Computed values

crystal  space group  system  functional  remark  result
α-cristobalite SiO2(101) with 4.9 single silanols per nm²  -  etch step (*O)3SiCl + H2O(g) → (*O)2SiCl(OH) + *OH (H2O breaking the Si-O back bond), 1.63 nm² cell  HSE06-D3(BJ)//r²SCAN+rVV10 with a CCSD(T) cluster correction  not checked against measurements  adsorption energy E_ads before reaction (negative = exothermic) -0.73 eV
wurtzite GaN  P63mc  B on Ga's site next to interstitial F, charge 0, spin 1/2, about Cs symmetry, nucleus: B with 1 F at 1.38 Å and 3 N at 1.62 to 1.63 Å, part of the defect, 3.38 Å from the atom with the most spin  PBEsol on HSE06 geometries  -  ¹¹B isotropic HFCC 7.90 MHz; b(¹¹B) (A∥ = a + 2b) 2.83 MHz; ¹¹B quadrupolar coupling constant C_Q 0.71 MHz; spin density integrated over the atom's Voronoi cell 0.013 electrons
amorphous In-Zn oxide (In:Zn = 1:2)  -  In atom (bonded to 5 O and 1 H; to 5 O without the defect; 2.17 Å from the defect) at interstitial H (charge -1; as H on metal; nearest metals Zn at 1.6 Å, Zn at 1.9 Å, In at 2.2 Å, Zn at 3.0 Å and In at 3.4 Å)  LAK on r²SCAN geometries  such values missed their lab check, which had only other elements; a learned potential made the glass; usually not the lowest form at this charge  ¹¹⁵In quadrupole coupling C_Q (eQV_zz/h) 141 MHz
amorphous HfO2 with 6.7 F per nm²  -  C atom (in CHO2; bonded to H and 2 O) of reacted HCOOH (split into CHO2 (on Hf) and H (on O)), coverage 0.84 per nm²  HSE06 ΔSCF on r²SCAN+rVV10 geometries  not checked against measurements; one small patch, and a learned potential made the glass; the surface is metastable, as it has a lower form; other products may be lower; less sure, as electrons probably drifted into a level that the hole pulls down  shift in carbon 1s binding energy from that of carbon bonded to H and 2 O in HCOOH vapour -1.50 eV
amorphous In-Zn oxide (In:Zn = 1:1)  -  O atom (neighbours Zn at 1.95 Å (which has 4 O), Zn at 2.00 Å (5 O), In at 2.20 Å (6 O), In at 2.35 Å (6 O)), defect-free, quenched sample 6  r²SCAN ΔSCF  not checked against measurements; a learned potential made the glass  E_B(O 1s) − ⟨E_B(O 1s, defect-free film)⟩ -0.26 eV
corundum-type gallium oxide  -  potassium substituting for gallium (K_Ga)  DFT-HSE06  -  nearest-neighbour K–O distance, charge state +1 2.29 Å; K displacement from the ideal lattice site, charge state +1 0.51 Å; nearest-neighbour K–O distance, charge state 0 2.26 Å; K displacement from the ideal lattice site, charge state 0 0.51 Å; nearest-neighbour K–O distance, charge state -1 2.23 Å; K displacement from the ideal lattice site, charge state -1 0.49 Å
a-Al₂O₃ between two Mo(110) contacts (6.2 extra O/nm²)  -  O atom (bonded to 2 Al at 1.72 to 1.86 Å and 1 La at 2.29 Å; bonded to the added La; 3.5 Å into the amorphous Al2O3 from the electrode's outer plane) at La on Al's site (2.4 Å into the amorphous Al2O3 from the electrode's outer plane) in a stack  r²SCAN ΔSCF  atoms' shifts narrowly missed their lab check; one small model of the interface; the stack has a lower, rebuilt form; the shift's zero is unsure by a few tenths of an eV  O 1s CLS vs. the mean BE 3–5.5 Å from the metal in defect-free a-Al₂O₃ -1.23 eV
corundum (alumina)  -  platinum substituting for aluminum (Pt_Al), charge 0, spin 1/2, about C1 symmetry, nucleus: Pt with 6 O at 2.00 to 2.19 Å, part of the defect and with the most spin  DFT-HSE06  transition-metal guests' couplings missed their lab check; the orbital term is left out, and may be large  ¹⁹⁵Pt dipolar hyperfine constant A_dip (A_∥ = A_iso + 2A_dip) 268 MHz
amorphous Ga-Zn-O with Ga:Zn = 5:1  -  Ga atom (bonded to 4 O; 3.61 Å from the defect) at an O vacancy with one H 3.9 Å away (charge -1; as H on metal; the missing O was bonded to 2 Ga and 2 Zn; the metals nearest to the vacant site are Ga at 1.4 Å, Ga at 1.7 Å, Ga at 2.1 Å, Ga at 3.0 Å and Ga at 3.6 Å)  LAK on r²SCAN geometries  such values missed their lab check; a learned potential made the glass; metals trap two of the electrons; the sign means little, as η is near 1  NQCC C_Q for Ga-71 7.2 MHz
Si₀.₅Ge₀.₅(100)-2×1 with 1 ML of Cl (one on every dimer atom)  -  Cl atom (bonded to Si of the surface; Cl-surface Si 2.06 Å) of reacted Cl2 (split into 2 × Cl (on Si)), coverage 0.82 per nm²  HSE06 ΔSCF on r²SCAN+rVV10 geometries  not checked against measurements; one random arrangement of the alloy; other products may be lower  Cl 2p3/2 binding energy shift relative to Cl bonded to Cl in gas-phase Cl₂ -3.14 eV
pristine molybdenum (110) substrate  -  surface Mo atom (bonded to H and 10 Mo; level with the adsorbate-free surface's top heavy atom; one of 2 alike) beside reacted SiH2(NEt2)2 (split into C8H21N2Si (on Mo) and H (on Mo)), coverage 0.65 per nm²  PBEsol ΔSCF on r²SCAN+rVV10 geometries  its lab check passed, but had no case like this; other products may be lower  Mo 3d5/2 core-level binding energy (CLBE, Fermi-level reference, aligned to one measured peak) 227.66 eV; binding energy offset of the molybdenum 3d5/2 photoemission peak from the substrate's own peak -0.24 eV
zinc-blende GaAs  F-43m  Se on As's site next to a vacancy of Ga, charge -2, atom: As with 3 Ga at 2.42 to 2.43 Å, 2.2 Å from the defect  DFT-r2SCAN  -  As Bader charge q (ground state) -0.51 e; change in As Bader charge relative to the perfect crystal 0.16 e
amorphous In-Ga-Zn-O (In:Ga:Zn = 5:1:3)  -  In atom (neighbours O at 2.10, 2.10, 2.11, 2.16 and 2.45 Å; nearest metal In at 3.09 Å; 4.9 Å from the defect) at an O vacancy holding one H (charge 0; as H on metal; the missing O was bonded to 1 Ga and 2 Zn; nearest metals Zn at 1.6 Å, Zn at 2.0 Å, Ga at 2.3 Å, In at 3.1 Å and Ga at 3.4 Å)  DFT-r2SCAN  a learned potential made the glass; it may ionize in a larger cell; this form is never the stable one in HSE06  s-orbital spin population in the atom's PAW sphere 0.006 electrons; on-site p spin magnetisation within the PAW radius 0.004 electrons; l = 2 spin population in the atom's PAW augmentation sphere 0.003 electrons
O interstitial near the Al₂SiO₅/GaN(0001) interface  -  0.0 Å into the amorphous Al2SiO5 from interface 2, the N face, (000-1), of GaN against Al2SiO5, bonded to 1 Al + 3 Ga at charge +2, bonded to 1 Ga + 2 Si at charge -2  HISS  one site in one model; a metastable level in HSE06; its depth differs with its charge; the same calculation in HSE06 missed its lab check  E_t − E_v (+1/0), GaN 0.53 eV
(111) surface of germanium with one H atop every top-layer Ge atom  -  etch step (*Ge)GeCl3 + Cl(g) → *Ge• + GeCl4(g) (Cl• breaking the last Ge-Ge back bond; once the site has reacted with 2 HCl), 1.25 nm² cell  HSE06-D3(BJ)//r²SCAN+rVV10  this method missed its lab check on barriers; a barrierless path may exist; its electronic state is in doubt; semilocal DFT tends to lower or remove radicals' barriers  barrier height measured from the adsorbed state 0.46 eV; E_a,rev (from the adsorbed products) 2.35 eV; overall barrier height with desorption, max(E_j − E_i) for state j after state i 0.53 eV
H interstitial in amorphous In-Ga-Sn-O (In:Ga:Sn = 4:1:1)  -  155-atom sample no. 2  DFT-r2SCAN  a learned potential made the glass; the activation energy is too high, to judge by measurements on In-Ga-Zn oxides  activation energy for long-range migration out of the deepest trap site, charge +1 1.27 eV
InGaZnO4 (R3m) with Tl on 11.1% of the Zn sites (1.4×10²¹ cm⁻³)  -  crystal with Ga and Zn in separate layers, periodic array of neutral dopants, at the undoped r2SCAN lattice, no spin-orbit coupling  HSE06 on r²SCAN geometries  not checked against measurements; unreliable, as the coarse k-mesh may polarize the carriers falsely  valence band edge spin splitting (minority minus majority) 0.019 eV; CBM spin splitting (minority − majority) 0.186 eV
Ni monomer on Pd(111)  -  -  transition-state theory on PBEsol  the same calculation in r2SCAN+rVV10 missed its lab check on barriers  single-path hopping rate in the most favourable direction at 25 °C 9.3e+09 s⁻¹; single-path hopping rate in the most favourable direction at 100 °C 2.9e+10 s⁻¹; single-path hopping rate in the most favourable direction at 250 °C 1.1e+11 s⁻¹
wurtzite aluminum nitride  P6₃mc, No. 186  lithium-calcium pair (Li_Al–Ca_Al), charge 0, spin 1/2, about C1 symmetry, nucleus: N with 4 Al at 1.88 to 1.90 Å, 3.49 Å from the atom with the most spin  DFT-HSE06  -  spin-up minus spin-down p occupation in the atom's PAW sphere 0.019 electrons
amorphous InGaZnO₄ with 6.9 × 10¹⁴ OH groups/cm²  -  reaction O-H* + W(NtBu)2(NMe2)2 → O-W(NtBu)2(NMe2)* + HNMe2 (first ligand exchange), 1.16 nm² cell  RPBE//r²SCAN+rVV10  not checked against measurements; one patch of a glass that a learned potential made  adsorption energy E_ads of the reactant (negative = exothermic) 1.71 eV; reaction energy after byproduct desorption, relative to the separated reactants 0.20 eV; reaction energy at the best site found, after byproduct desorption and relative to the separated reactants 0.37 eV; pre-desorption reaction energy E_rxn (vs. separated reactants) 0.31 eV; energy required to desorb the gaseous product -0.11 eV
Zn segregant at the Σ11 (113)[11̄0] STGB in fcc Al  -  one solute atom per 0.93 nm²  RPBE  only its sign in r2SCAN was checked against measurements  free-surface minus interface segregation energy per solute atom (Rice-Wang, negative = embrittling), with the most stable site on either fracture surface -0.16 eV
gas-phase protolysis Rh(EtCp)(cod) + HCl → Rh(cod)Cl + EtCpH  -  EtCpH: 1-ethylcyclopentadiene, cod: 1,5-cyclooctadiene  PW6B95-D3(BJ)//ωB97X-D3(BJ)  the same calculation in ωB97M-V missed its lab check on activation energies; the saddle lies below the separated products  activation enthalpy ΔH‡ at 298 K for the singlet pathway from isolated reactants 62.2 kJ mol⁻¹
amorphous In-Ga-Zn-O (In:Ga:Zn = 2:1:3)  -  Zn atom (bonded to 4 O; 3.94 Å from the defect) at an O vacancy with one H 3.6 Å away (charge -1; as H on metal; the missing O was bonded to 1 In, 2 Ga and 1 Zn; the metals nearest to the vacant site are Ga at 1.3 Å, In at 1.7 Å, Zn at 2.7 Å, Ga at 3.1 Å and Zn at 3.3 Å)  HSE06 on r²SCAN geometries  such values missed their lab check; a learned potential made the glass; metals trap two of the electrons, and in HSE06 such forms are almost never as stable as charge +1  ⁶⁷Zn quadrupole coupling constant (C_Q) 25.0 MHz
HfZrO4  Pc  Si on Hf's site next to W on Hf's site, polar orthorhombic phase, Hf and Zr in alternate (001) planes, charge +2, C1 symmetry, local vibrational mode: the highest of 3 found about its light atoms  DFT-r2SCAN  -  modal KE fraction (O neighbour, 1.67 Å from defect Si) 0.48; kinetic energy distribution (KED) fraction for the Si atom in the defect 0.24; modal KE fraction (O neighbour, 1.69 Å from defect Si) 0.13; modal KE fraction (O neighbour, 1.65 Å from defect Si) 0.08
amorphous Ga-Zn oxide (Ga:Zn = 2:1)  -  Ga atom (bonded to 4 O at 1.81 to 1.87 Å) (the 3rd highest in coupling of 3 such), defect-free, quenched sample 3  DFT-r2SCAN  such values missed their lab check; a learned potential made the glass  NQCC C_Q for Ga-71 -14.5 MHz; electric-field-gradient (EFG) asymmetry η 0.31
zincblende gallium antimonide  F4̄3m, No. 216  hydrogen-silicon pair (Hᵢ–Si_Sb), charge 0, C3v symmetry, atom: the defect's H, with 1 Si and 1 Ga as neighbours  DFT-r2SCAN  -  largest principal self-force constant with all other atoms frozen 13.1 eV/Å²; middle eigenvalue of the on-site force-constant matrix with all other atoms held fixed 0.68 eV/Å²; lowest eigenvalue of the single-atom Hessian (all other atoms frozen) 0.67 eV/Å²; H − D isotopic difference in harmonic zero-point vibrational energy (ZPVE) 49 meV
amorphous In-Ga-Zn oxide (In:Ga:Zn = 2:3:1)  -  Ga atom (bonded to 5 O; 3.54 Å from the defect) at interstitial H (charge +1; as a hydroxyl; nearest metals Ga at 2.4 Å, Ga at 2.5 Å, Ga at 2.6 Å, In at 2.8 Å and Zn at 2.8 Å)  DFT-r2SCAN  such values missed their lab check; a learned potential made the glass; the sign means little, as η is near 1  NQCC C_Q for Ga-71 16.3 MHz; electric-field-gradient (EFG) asymmetry η 0.95
amorphous-phase As₂Se₃  -  reaction As-As + H2 → As-H + H-As of one molecule with one As-As bond, at one 2.54 Å bond picked as typical, with the attacked As bonded to 2 Se and 1 As, and the leaving As to 2 Se and 1 As at angles of 86° and 96° to the bond  PBE0-D3(BJ) on r²SCAN+rVV10 geometries  the same calculation in r2SCAN+rVV10 missed its lab check on reaction energies; a learned potential made the glass  net reaction energy E_rxn (reference: molecule in vacuum and empty glass matrix, negative values favorable) 0.23 eV
h-boron nitride  P6₃/mmc, No. 194  beryllium-aluminum pair (Be_B–Al_B), at the measured lattice, charge 0, spin 1/2, about C1 symmetry  r²SCAN on HSE06 geometries  -  total net spin on aluminum atoms 0.01 electrons; total net spin on boron atoms 0.01 electrons; total net spin on beryllium atoms 0.00 electrons; total net spin on nitrogen atoms 0.98 electrons
nickel monosilicide  Pnma, No. 62  free-standing (001) slab, 1.11 nm thick,, 16 atomic layers, both faces Si-terminated and cut 0.59 Å above the next Ni layer, with 5.9 H atoms/nm² adsorbed in an ordered layer on the top face  RPBE on rescaled r²SCAN geometries  this method missed its lab check on elements' work functions  electron work function W, mean of the top and bottom sides 4.51 eV
MFM capacitor at V = 0 (film: Pca21 Hf₀.₅Zr₀.₅O₂ (001), both electrodes: IrO₂ (100) with O termination)  -  8 cation planes thick, ordered alloy, rutile IrO2 strained to fit the film, abrupt single-domain model, polarization counted from cubic fluorite, with 1/2 O removed for each outermost cation at its top interface  PBEsol on r²SCAN+rVV10 geometries  not checked against measurements; an electrode reconstructed; such voltages were far off in lab checks, mostly with the wrong sign  built-in potential at zero displacement field (top minus bottom electron barrier) -0.70 V
HfF₄(100) facet  -  ligand transfer F* + BF2Cl → Cl* + BF3, which hands Cl to a top Hf atom (originally bonded to 6 F), 1.52 nm² cell  RPBE//r²SCAN+rVV10  not checked against measurements  E(most strongly bound state found) − E(separated reactants) 0.36 eV; reaction energy from the deepest bound state found to the separated products -0.56 eV